crystal, symmetry, functional, result
hexagonal CaSb3Zn3, "P63/m, #176", r²SCAN+rVV10, "ω_p 2.45 eV; rms band velocity at the Fermi level 3.96 ×10⁵ m/s; product of resistivity and mean free path 34.5 ×10⁻¹⁶ Ω m²; ω_p,min 2.03 eV; maximum Drude plasma frequency 3.13 eV; ρ × λ (best axis) 21.0 ×10⁻¹⁶ Ω m²"
tetragonal Ir4NbZn3, "P4/mmm, #123", DFT-r2SCAN, reflectance at 450 nm 58 %; reflectance at 550 nm 51 %; reflectance at 633 nm 48 %; reflectance at 650 nm 48 %
B3 aluminum antimonide, -, r²SCAN+rVV10, mean Al Bader volume 10.2 Å³; mean Sb Bader volume 48.2 Å³
monoclinic Cs3O3PS, "P21/m, #11", DFT-HSE06, computed band gap 5.0 eV